First-principles data

InSbS (Pm)
functional: r²SCAN+D3(BJ)
mean electron mass: 0.33 m_e

monoclinic Cl1 Hf1 Se2 Tl1 (P21/m, monoclinic)
functional: N12
mean electron mass: 0.76 m_e

trigonal BeSe (beryllium selenide) (P-3m1, trigonal)
functional: sX-LDA
mean electron mass: 0.46 m_e

triclinic As4 Cd4 Ge3 P4 Si1 (P1, triclinic)
functional: DFT-PBEsol
mean electron mass: 0.05 m_e

trigonal In1 Se3 Y1 (P3m1, trigonal)
functional: rSCAN
mean electron mass: 0.19 m_e

CaPb2O5 (P-1)
functional: LDA+U
mean electron mass: 0.30 m_e

orthorhombic In1 Sb1 Sn2 Te5 (Cmc21, orthorhombic), sheet, 2L
functional: rVV10
mean electron mass: 0.21 m_e

monoclinic Cd5 Hg1 S3 Se3 (Cm, monoclinic)
functional: DFT (LDA)
mean electron mass: 0.05 m_e

monoclinic Li2 Mg1 Se4 Zr1 (P2/m, monoclinic)
functional: DFT-PBEsol
mean electron mass: 0.32 m_e

monoclinic Ge1 S1 Se1 Sn1 (P21/m, monoclinic)
functional: r²SCAN+rVV10
remark: doubtful
mean electron mass: 0.22 m_e

monoclinic Ba1 H2 S1 Sr1 (C2/m, monoclinic)
functional: DFT-r2SCAN
mean electron mass: 0.78 m_e

rhombohedral O3 S1 Sn2 (R-3m, rhombohedral)
functional: DFT-PBEsol
mean electron mass: 0.29 m_e

half-Heusler HfPtPb
functional: r²SCAN+SOC
mean electron mass: 1.42 m_e

monoclinic Cu4 S3 Sb4 Se1 Te4 (Pm, monoclinic)
functional: r²SCAN+D3(BJ)
mean electron mass: 0.11 m_e

BiSbS2I2 (Pmn21), sheet, 1 layer
functional: rev-vdW-DF2
mean electron mass: 0.28 m_e

monoclinic Al1 Cr1 Se3 (P21/m, monoclinic), sheet, 2L
functional: DFT (LDA)
mean electron mass: 0.72 m_e